amorphous In-Ga-Zn oxide (In:Ga:Zn = 1:3:6), O atom (bonded to 2 Ga and 2 Zn; 2.79 Å from the defect) at interstitial H (charge -1; as H on metal; nearest metals Zn at 1.6 Å, Ga at 2.4 Å, Zn at 2.8 Å, Zn at 2.9 Å and Zn at 3.0 Å) by HSE06 on r2SCAN geometries (remark: such values missed their lab check; a learned potential made the glass; usually not the lowest form at this charge) -> quadrupole coupling C_Q of ¹⁷O -2.80 MHz
gas-phase dissociative electron attachment e⁻ + W(OMe)3 → W(OMe)2⁻ + OCH3 by r2SCAN-D4//ωB97X-D3(BJ) (remark: not checked against measurements) -> thermochemical threshold energy at 0 K 3.71 eV
Al-terminated RuAl(100) surface with one Al atom at 5.8 Å depth replaced by Ga by rev-vdW-DF2 -> height of Ga above the clean surface's top atoms -5.79 Å, displacement of Ga from the lattice site 0.00 Å, distance from Ga to the nearest Ru 2.58 Å, distance from Ga to the nearest Al 2.99 Å, Bader charge of Ga 0.42 e, largest displacement of a host atom 0.02 Å
polar o-ZrO2 co-doped on the cation sublattice with Sc (3.12%) and Ta (3.12%), stress-free, one quasi-random Zr30ScTaO64 cell, uniform polarization reversal through the tetragonal structure by DFT-LDA (remark: not checked against measurements) -> switching barrier 40.4 meV per formula unit, energy of the reversed state relative to the start, with the dopants left in place 0.0 meV per formula unit, spontaneous polarization (half the charge switched along c) 56.5 μC/cm²